According to PET-MAD-S 1.6 (machine-learned potential), InPdTi6 (#200) has an incompressibility of 116 GPa.
According to DFT-PBEsol, Ba4PI2Br3 (#8) has a mean clamped-ion dielectric constant of 4.242 and an orientationally averaged refractive index in the long-wavelength limit of 2.060.
According to GAM, GaIn3N2As2 (#8) (+1% biaxial strain parallel to (010)) has a mean atomic volume of 22 Å³/atom.
At the DFT-PBEsol level, Mg5AsP7 (#8) shows a lowest ω_opt(Γ) (< 0 if imaginary) of 32.41 cm⁻¹.
According to DFT-r2SCAN, Co3TiB (#221) (remark: without LO-TO splitting) has a highest-frequency Γ mode without LO–TO splitting of 745 cm⁻¹.
At the MS2 level, Mg7CaSe8 (#216) shows an electron band mass of 0.23 m_0.
At the DFT-HSE06 level, hexagonal InSc3 shows a lowest ω_opt(Γ) (< 0 if imaginary) of 94.08 cm⁻¹.
According to DFT-r2SCAN, Cu2BeGeTe2Se2 (#5) has a crystallographic density D_x of 5.639 g/cm³, an average nearest-neighbour interatomic distance of 2.375 Å, an a of 8.081 Å, a b of 11.17 Å, a unit-cell edge length c of 5.695 Å and a cell angle beta (conventional cell) of 134.6 degrees.